Calculated properties

When ordered ZnGe0.5Si0.5N2 [I-4] is calculated with HSE, the volume is 10.8 Å³ per atom.

We ran r²SCAN on RbKHfTaON3 [Pbca] and found that its formation energy is -1.58 eV per atom.

When Mg2ZnBN3 [P63/mmc] is calculated with HSE, the complexity factor of the holes in HSE06 is 3.2, the hole mass in HSE06, in the lightest direction is 0.59 mₑ, the least vertical distance from the holes' band to the next, near its edge, in HSE06 is 0.00 eV, the assured complexity factor of the holes in HSE06 is 3.2 and the assured density-of-states mass of the holes in HSE06 is 1.95 mₑ.

We ran r²SCAN on Be2B2O5 [Cmc2_1] and found that its density is 3.10 g/cm³, its energy above competing phases is 64 meV/atom and its cohesive energy is 6.50 eV/atom.

We ran r2SCAN+U on V2O5 [P42/mbc] and found that its magnetic moment is 0.00 μB per atom.

We ran Meep, on r2SCAN+rVV10 with the gap of HSE06 on La4O4Se3 [Amm2] and found that its wire-grid extinction ratio at 193 nm is 38.1 dB and its wire-grid transmittance at 193 nm is 25 %.

We ran Meep, on r2SCAN+D4 with the gap of HSE06 on Li4Ag2PoTe2 [P-3m1] and found that its wire-grid extinction ratio at 248 nm is 44.8 dB and its wire-grid transmittance at 248 nm is 36 %.

We ran r²SCAN on Fe3GaTe2 [P6_3/mmc] and found that its density is 6.63 g/cm³, its energy above competing phases is 90 meV/atom, its cohesive energy is 3.67 eV/atom and its states at Fermi level is 0.61 per eV per atom.

We ran G0W0 from r2SCAN (with r2SCAN's spin-orbit coupling added) on ordered inverse spinel Mg2SnO4 [P4_122] and found that its computed least direct gap by G0W0 with spin-orbit coupling is 5.89 eV and its computed excess of the least direct gap over the band gap by G0W0 with spin-orbit coupling is 0.10 eV.

We ran r2SCAN+rVV10 on LiSc2Al5 [I4/mmm] and found that its density is 2.79 g/cm³, its energy above competing phases is 40 meV/atom, its cohesive energy is 4.01 eV/atom and its states at Fermi level is 0.36 per eV per atom.

We ran r²SCAN on the (0001) surface of TiNb3O6 [P6_322] and found that its surface energy is 1.31 J/m².

When ordered Hg0.8Zn0.2Br2 [R-3m] (wavelength: 355, thickness: 2000, diameter: 50, bias: 3, gap: HSE06, bands: semilocal, shift: 0.22) is calculated with a photodiode's simulation (drift-diffusion from r2SCAN+rVV10 and HSE06, with an input set by hand) (remark: with an input set by hand), the photodiode bandwidth is 1.22 GHz, the quantum efficiency at 355 nm is 97 %, the bandwidth-efficiency product is 1.19 GHz and the saturation current density is 190.8 A/cm².